First-principles data

crystal; symmetry; method; bismuth electric field gradient (Vzz) [×10²¹ V/m²]; Bi-site field-gradient asymmetry parameter; magnitude of the Bi quadrupole coupling constant [MHz]; highest pure quadrupole resonance frequency of bismuth [MHz]; gallium electric field gradient (Vzz) [×10²¹ V/m²]; Ga-site field-gradient asymmetry parameter
monoclinic BiGaTe₃; P2₁/m; r2SCAN+rVV10; 8.53; 0.97; 87.1; 13.4; -4.62; 0.05